{"formula": "Nb5 Si6 Ti5", "sg": "Amm2", "xc": "r2SCAN meta-GGA", "calculated band gap [eV]": 0.00}
{"formula": "Bi2 Pd1 Pt2", "sg": "R3̄m", "xc": "HSE06 hybrid DFT", "calculated band gap [eV]": 0.00}
{"formula": "Ce2 Li1 S4 Tl1", "sg": "Cmcm", "xc": "r²SCAN+rVV10", "calculated band gap [eV]": 0.43}
{"formula": "Cu1 In1 S4 Sc2", "sg": "Cmcm", "xc": "HSE06 hybrid DFT", "calculated band gap [eV]": 0.75}
{"formula": "Mg3 Ni5 O8", "sg": "R3̄m", "xc": "GW (G₀W₀@r²SCAN)", "calculated band gap [eV]": 4.19}
{"formula": "Al1 Sb1 Te1 Zn1", "sg": "R3m", "xc": "HSE06 hybrid DFT", "calculated band gap [eV]": 2.05}
{"formula": "Nb1 Rh6 Zr1", "sg": "P6₃/mmc", "xc": "r2SCAN meta-GGA", "calculated band gap [eV]": 0.00}
{"formula": "C₂₄H₂₆Cl₁₄N₄Si", "sg": "C2/m", "xc": "HSE06 hybrid DFT", "calculated band gap [eV]": 3.88}
{"formula": "Ag1 Cr2 Se4", "sg": "Fd3̄m", "xc": "HSE06 hybrid DFT", "calculated band gap [eV]": 0.00}
{"formula": "As4 Ga2 Si1 Zn1", "sg": "I4̄2m", "xc": "HSE06 hybrid DFT", "calculated band gap [eV]": 1.69}
{"formula": "Cs1 Pb1 Tl1", "sg": "Cm", "xc": "HSE06 hybrid DFT", "calculated band gap [eV]": 0.00}
{"formula": "B2 Ca2 Ge1 O7", "sg": "P4̄2₁m", "xc": "HSE06 hybrid DFT", "calculated band gap [eV]": 6.45}